DFT results

Q: What does PBEsol give for the Ir-Sn-Pb compound Ir₂SnPb₃ (Pn-3m, no. 224) (sheared by +4.5% between the [001] and [110] axes)?
A: The wavenumber of the lowest-lying optical phonon at the Brillouin zone centre (negative if imaginary) is 43.82 cm^-1.

Task: estimate the PBEsol result for Au₂In₂SeS₃ (Cm, no. 8).
Answer: wavenumber of the lowest-lying optical phonon at the Brillouin zone centre (negative if imaginary) 40.79 cm^-1, average high-frequency dielectric constant 6.800 and orientationally averaged refractive index in the long-wavelength limit 2.608

Q: What does EAM (force field) give for D022 TaAl3 (I4/mmm) (+1.5% shear strain between [100] and [001])?
A: The wavenumber of the lowest-lying optical phonon at the Brillouin zone centre (negative if imaginary) is 111.4 cm^-1.

Q: What does r2SCAN give for MgHgC₄N₄S₄ (I-4, no. 82) (lattice fixed to that of CdHgC₄N₄S₄)?
A: The wavenumber of the lowest-lying optical phonon at the Brillouin zone centre (negative if imaginary) is 34.61 cm^-1, the average high-frequency dielectric constant is 3.258, the orientationally averaged refractive index in the long-wavelength limit is 1.805 and the optical birefringence (extraordinary minus ordinary) is -0.183.

Task: estimate the PBEsol result for KB₃S₅ (P1, no. 1) (+1.2% uniaxial strain parallel to [010]).
Answer: wavenumber of the lowest-lying optical phonon at the Brillouin zone centre (negative if imaginary) 65.75 cm^-1

Task: estimate the PBEsol result for the scandium gallium aluminum nitride ScGaAl₂N₄ (P3m1, no. 156).
Answer: wavenumber of the lowest-lying optical phonon at the Brillouin zone centre (negative if imaginary) 112.3 cm^-1, average high-frequency dielectric constant 5.585, orientationally averaged refractive index in the long-wavelength limit 2.363 and optical birefringence (extraordinary minus ordinary) -0.014

Task: estimate the r2SCAN+D3(BJ) result for CsHO (Cmc21) (-1.5% biaxial strain in the (001) plane).
Answer: wavenumber of the lowest-lying optical phonon at the Brillouin zone centre (negative if imaginary) 60.78 cm^-1, average high-frequency dielectric constant 2.836 and orientationally averaged refractive index in the long-wavelength limit 1.684

Q: What does PBEsol give for Ba2Sr2P2O (I4/mmm)?
A: The wavenumber of the lowest-lying optical phonon at the Brillouin zone centre (negative if imaginary) is 49.06 cm^-1.

Q: What does HSE06 give for the hafnium titanium tantalum nitride Hf₂TiTaN (P4/mmm, no. 123)?
A: The wavenumber of the lowest-lying optical phonon at the Brillouin zone centre (negative if imaginary) is 118.9 cm^-1.

Q: What does HSE06 give for ReCoB2 (Amm2)?
A: The wavenumber of the lowest-lying optical phonon at the Brillouin zone centre (negative if imaginary) is 108.7 cm^-1.

Q: What does vdW-DF2 give for antiperovskite Ca3SnO (Pm-3m) (+0.75% biaxial strain in the (111) plane)?
A: The wavenumber of the lowest-lying optical phonon at the Brillouin zone centre (negative if imaginary) is 99.22 cm^-1.

Task: estimate the rVV10 result for AlSCl (P3m1) (+1% uniaxial strain along [1-100]).
Answer: wavenumber of the lowest-lying optical phonon at the Brillouin zone centre (negative if imaginary) 75.50 cm^-1